First-principles data

- Rb2NaTcO4 [I-4]: DFT-HSE06 E_f -1.6 eV per atom
- Hf3NbC2N2 [P-6m2]: DFT-HSE06 E_f -1.1 eV per atom
- Nb2RuTi2 [R-3m]: DFT-r2SCAN E_f -0.2 eV per atom
- BaSr2Pb3Se6 [C2/m]: PET-MAD-S 1.6 (machine-learned potential) E_f -1.5 eV per atom
- CaCu2NSi2 [I4/mmm]: MS2 (remark: doubtful: it includes the strain energy of another functional's geometry) E_f -0.4 eV per atom
- K2SSnTe2 [P3m1]: DFT-PBEsol E_f -0.6 eV per atom
- Hf2S3Te [Pm]: r2SCAN+D3(BJ) E_f -1.6 eV per atom
- MgPb2Se4Sn [P2/m]: DFT-r2SCAN E_f -0.8 eV per atom
- SrMoS4 [I41/a]: r2SCAN+D3(BJ)-ATM E_f -1.2 eV per atom
- LuTiSi [P4/nmm]: MACE-MPA-0 (machine-learned potential) E_f -0.7 eV per atom
- C2CaN2Se2 [C2/c]: DFT-HSE06 E_f -0.3 eV per atom
- Hg2MgSSeTe [P21]: DFT-r2SCAN E_f -0.6 eV per atom
- Cs2Au2TeSe5 [C2]: vdW-DF-cx (remark: doubtful: it includes the strain energy of another functional's geometry) E_f -0.4 eV per atom
- CsH2PtRb [R3m]: DFT-PBEsol E_f -0.3 eV per atom
- AlBaInPd [R3m]: DFT-PBEsol E_f -0.5 eV per atom
- La2Ni8SiGe [Immm]: SevenNet-0 (machine-learned potential) E_f -0.5 eV per atom
- GeSn3V4 [P-43m]: r2SCAN+rVV10 (remark: not the ground state) E_f 1.1 eV per atom
- CuMoZn2 [P4/mmm]: DFT (LDA) E_f 0.0 eV per atom
- In2C3N6 [R-3c]: DFT-r2SCAN E_f -0.1 eV per atom
- BaLaNaS3 [Cmcm]: DFT-PBEsol E_f -1.8 eV per atom
- Cd2ZnS2Te [P3m1]: PET-OMat-S (machine-learned potential) E_f -0.5 eV per atom
- Se3TeZr2 [P3m1]: r2SCAN+rVV10 E_f -1.4 eV per atom
- Al2As3In2Sb [R3m]: PET-MAD-S 1.6 (machine-learned potential) E_f -0.4 eV per atom
- MgPbSe6Sn4 [P2/m]: AM05 (remark: doubtful: it includes the strain energy of another functional's geometry) E_f -0.5 eV per atom
- arsenic sulfoiodide (AsSI) [C2/m]: HSE06+D3(BJ) E_f -0.4 eV per atom
- barium yttrium tantalate (Ba2YTaO6) [C2/m]: DFT-PBEsol E_f -3.3 eV per atom
- SnGeIn2S5 [R3m]: vdW-DF3-opt1 E_f -0.6 eV per atom
- Mg4SSe3 [Pmmm]: DFT-HSE06 E_f -1.4 eV per atom
- Na2TaBiO6 [Fm-3m]: MS1 E_f -1.8 eV per atom
- Au2F2SSeSr2 [P4mm]: DFT-PBEsol E_f -1.9 eV per atom
- Sc3Pd2Ga3Si [P-62m]: DFT-HSE06 E_f -0.9 eV per atom
- NbReSe2Te2 [P3m1]: DFT-HSE06 (remark: doubtful: it includes the strain energy of another functional's geometry) E_f -0.4 eV per atom